[r2SCAN meta-GGA] monoclinic YPt8P2 (C2/m, no. 12): field gradient Vzz (Y) = 5.73 ×10²¹ V/m², field gradient's asymmetry (Y) = 0.65, field gradient Vzz (P) = -3.23 ×10²¹ V/m², field gradient's asymmetry (P) = 0.60
[r2SCAN+rVV10] monoclinic Rb4GeSiS6 (Cm, no. 8): field gradient Vzz (Ge) = -9.41 ×10²¹ V/m², field gradient's asymmetry (Ge) = 0.72, quadrupole coupling size (Ge) = 44.6 MHz, highest NQR line (Ge) = 7.11 MHz, field gradient Vzz (Si) = -3.61 ×10²¹ V/m², field gradient's asymmetry (Si) = 0.80
[r2SCAN+U] cubic Rb2CaVF6 (Fm-3m, no. 225): field gradient Vzz (Rb) = 0.00 ×10²¹ V/m², field gradient Vzz (Ca) = 0.00 ×10²¹ V/m², field gradient Vzz (V) = 0.00 ×10²¹ V/m², field gradient Vzz (F) = 3.92 ×10²¹ V/m², field gradient's asymmetry (F) = 0.00
[r2SCAN meta-GGA] hexagonal La6In2Sb (P-62m, no. 189): field gradient Vzz (In) = 8.66 ×10²¹ V/m², field gradient's asymmetry (In) = 0.00, quadrupole coupling size (In) = 162 MHz, highest NQR line (In) = 26.9 MHz, field gradient Vzz (Sb) = -4.79 ×10²¹ V/m², field gradient's asymmetry (Sb) = 0.00
[r2SCAN meta-GGA] cubic CdMnCr4Se8 (F-43m, no. 216): field gradient Vzz (Cd) = 0.00 ×10²¹ V/m², field gradient Vzz (Mn) = 0.00 ×10²¹ V/m², field gradient Vzz (Cr) = -1.02 ×10²¹ V/m², field gradient's asymmetry (Cr) = 0.00, quadrupole coupling size (Cr) = 3.71 MHz, highest NQR line (Cr) = 1.85 MHz
[r2SCAN meta-GGA] Ba5(PO4)3Br (P63/m): field gradient Vzz (P) = 0.78 ×10²¹ V/m², field gradient's asymmetry (P) = 0.28, field gradient Vzz (Br) = 4.54 ×10²¹ V/m², field gradient's asymmetry (Br) = 0.00, quadrupole coupling size (Br) = 33.9 MHz, highest NQR line (Br) = 16.9 MHz
[r2SCAN+rVV10] trigonal Ba9Sb3N2 (P-3m1, no. 164): field gradient Vzz (N) = 0.31 ×10²¹ V/m², field gradient's asymmetry (N) = 0.00, quadrupole coupling size (N) = 0.154 MHz, highest NQR line (N) = 0.116 MHz
[r2SCAN meta-GGA] La2O2(CN2) (P-3m1): field gradient Vzz (O) = -0.45 ×10²¹ V/m², field gradient's asymmetry (O) = 0.00, quadrupole coupling size (O) = 0.277 MHz, highest NQR line (O) = 0.083 MHz, field gradient Vzz (N) = 1.31 ×10²¹ V/m², field gradient's asymmetry (N) = 0.00
[r2SCAN meta-GGA] Sr2Au3AlSn4 (P-4m2): field gradient Vzz (Sr) = 2.78 ×10²¹ V/m², field gradient's asymmetry (Sr) = 0.13, quadrupole coupling size (Sr) = 20.5 MHz, highest NQR line (Sr) = 3.41 MHz, field gradient Vzz (Al) = -1.99 ×10²¹ V/m², field gradient's asymmetry (Al) = 0.00
[r2SCAN meta-GGA] ferroelectric lead bismuth niobate: field gradient Vzz (Pb) = -14.9 ×10²¹ V/m², field gradient's asymmetry (Pb) = 0.75, field gradient Vzz (Bi) = -50.6 ×10²¹ V/m², field gradient's asymmetry (Bi) = 0.43, quadrupole coupling size (Bi) = 516 MHz, highest NQR line (Bi) = 84.8 MHz
[r2SCAN meta-GGA] tetragonal CsV2OS2 (P4/mmm, no. 123): field gradient Vzz (Cs) = -6.51 ×10²¹ V/m², field gradient's asymmetry (Cs) = 0.00, quadrupole coupling size (Cs) = 0.540 MHz, highest NQR line (Cs) = 0.116 MHz, field gradient Vzz (V) = 6.83 ×10²¹ V/m², field gradient's asymmetry (V) = 0.29
[r2SCAN meta-GGA] Ca2YPt (Amm2): field gradient Vzz (Y) = 10.6 ×10²¹ V/m², field gradient's asymmetry (Y) = 0.08
[r2SCAN meta-GGA] monoclinic Y2RhGe (P21/m, no. 11): field gradient Vzz (Rh) = 12.3 ×10²¹ V/m², field gradient's asymmetry (Rh) = 0.02, field gradient Vzz (Ge) = -3.11 ×10²¹ V/m², field gradient's asymmetry (Ge) = 0.21, quadrupole coupling size (Ge) = 14.7 MHz, highest NQR line (Ge) = 2.45 MHz
[r2SCAN meta-GGA] orthorhombic Li3AgSe2 (Ibam, no. 72): field gradient Vzz (Ag) = -19.9 ×10²¹ V/m², field gradient's asymmetry (Ag) = 0.21, field gradient Vzz (Se) = 13.0 ×10²¹ V/m², field gradient's asymmetry (Se) = 0.15
[r2SCAN+rVV10] MgSiSe3 (P21/c): field gradient Vzz (Mg) = 1.65 ×10²¹ V/m², field gradient's asymmetry (Mg) = 0.89, quadrupole coupling size (Mg) = 7.92 MHz, highest NQR line (Mg) = 2.13 MHz, field gradient Vzz (Si) = -2.90 ×10²¹ V/m², field gradient's asymmetry (Si) = 0.94
[r2SCAN meta-GGA] monoclinic Sr2Ag6InGa (C2/m, no. 12): field gradient Vzz (Sr) = 2.01 ×10²¹ V/m², field gradient's asymmetry (Sr) = 0.47, quadrupole coupling size (Sr) = 14.8 MHz, highest NQR line (Sr) = 2.43 MHz, field gradient Vzz (In) = 11.1 ×10²¹ V/m², field gradient's asymmetry (In) = 0.03